DFT results

crystal  space group  system  functional  remark  isotropic hyperfine parameter A_iso of chlorine-35 [MHz]  anisotropic HFCC b for ³⁵Cl (A∥ = a_iso + 2b) [MHz]
monoclinic zirconia  No. 14  Cl_O–Nb_Zr complex, charge -1, spin 1/2, on the O site with 3 Zr at a mean 2.09 Å, about C1 symmetry, nucleus: Cl with 1 Nb at 2.39 Å, 2 Zr at 2.45 to 2.61 Å and 3 O at 2.64 to 2.72 Å, part of the defect, 2.39 Å from the atom with the most spin  r2SCAN on HSE06 geometries  the isotropic part lacks core polarization; in a test radical the isotropic part was over 25% off the all-electron value  1.86  -0.82